When a Ga atom (neighbours O at 1.79, 1.85 and 1.88 Å; H at 1.58 Å; nearest metal Zn at 2.93 Å; 1.58 Å from the defect) at an O vacancy holding one H (charge -1; as H on metal; the missing O was bonded to 2 In and 2 Ga; nearest metals Ga at 2.1 Å, In at 2.4 Å, Ga at 2.4 Å, In at 2.8 Å and In at 3.2 Å) in non-crystalline InGaZnO4 formed by cooling at 270 kelvin per picosecond is calculated with HSE06 on r2SCAN geometries (remark: such values missed their lab check; a learned potential made the glass; it may ionize in a larger cell; metals trap two of the electrons, and in HSE06 such forms are almost never as stable as charge +1; includes a lasting rearrangement of the glass; the sign means little, as η is near 1), the C_Q (e²qQ/h) of ⁷¹Ga is 24.0 MHz and the electric field gradient asymmetry parameter is 1.